Simulation summary

HISS predicts that a Rh atom occupying a Ru lattice site in layered perovskite Sr2RuO4 [I4/mmm] (1 out of 5) has a DOS within ~0.4 eV of EF of 0.082 states/eV per atom, a spin polarization P close to the Fermi level of -99.94 %, a M_tot per cell of 9 μB and a maximum local spin moment of 1.414 μB. PBEsol gives a Ti atom occupying a W lattice site (site 2 of 7) in W13Cr3 [Amm2] (1 out of 26) a DOS within ~0.4 eV of EF of 0.551 states/eV per atom. r²SCAN predicts that ScZn4Ga2 [P2/m] has a DOS within ~0.4 eV of EF of 0.289 states/eV per atom. LDA gives Sc2CoNiGa10 [P4/mmm] a DOS within ~0.4 eV of EF of 0.344 states/eV per atom. r²SCAN gives Ga substituting for Si in U4Re7Si6 [Im-3m] (1 in 12) a DOS within ~0.4 eV of EF of 0.804 states/eV per atom. mBEEF predicts that a Re atom occupying a Si lattice site (site 2 of 2) in Fe2P-type Pd2Si (16.7% Re doping) has a DOS within ~0.4 eV of EF of 0.385 states/eV per atom. PBEsol gives an As atom occupying a Si lattice site in Ti5Si2Bi [Fmmm] (1 out of 8) a DOS within ~0.4 eV of EF of 0.974 states/eV per atom. LDA gives a Ti atom occupying a Pt lattice site in fluorite-type PtAl2 (1 out of 8) a DOS within ~0.4 eV of EF of 0.524 states/eV per atom. r²SCAN gives a W atom occupying a vanadium lattice site in Y2VIr3 [R-3m] (1 out of 4) a DOS within ~0.4 eV of EF of 0.542 states/eV per atom. PBEsol predicts that a neutral Nb vacancy (site 1 of 5) in TaNb14Mo [P4/mmm] (32 atoms per supercell) has a DOS within ~0.4 eV of EF of 1.239 states/eV per atom. LDA gives In4N2PAs [P3m1] a DOS within ~0.4 eV of EF of 0.108 states/eV per atom. r²SCAN predicts that neutral antisite Au on the La sublattice in Ba3LaAu4 [P4/mmm] (32 atoms per supercell) has a DOS within ~0.4 eV of EF of 0.728 states/eV per atom.